Within DFT (LDA), SnS2 (Fd-3m) (remark: doubtful) is found to have a hole mass (harmonic mean over directions) of 0.974 m_e.
Within DFT (r2SCAN), rhombohedral Ta4Ge3 (#160) is found to have a density of states within about 0.2 eV of the Fermi level of 0.738 states/eV per atom.
trigonal Al3ScN4 (#156) was studied in PBE0, where its theoretical band gap equals 5.09 eV.
Within HSE06@PBE, BiAlO3 (R3m) (-1.2% biaxial strain in the (0001) plane) is found to have a theoretical band gap of 4.05 eV.
trigonal InZr2Se3 (#164) was studied in TPSS, where its density of states within about 0.2 eV of the Fermi level equals 0.581 states/eV per atom.
tetragonal Ti2CaSrO6 (#121) ((001) in-plane biaxial strain of +0.8%) was studied in DFT (LDA) (remark: doubtful), where its mean electron effective mass equals 0.79 m_e.
Ca2Sb (I4/mmm) was studied in DFT (PBE), where its formation energy equals -0.90 eV/atom.
Within PBE0, rhombohedral FeBi2ScO6 (#146) ((0001) in-plane biaxial strain of +2%) is found to have a largest spin moment on one atom of 4.199 μB.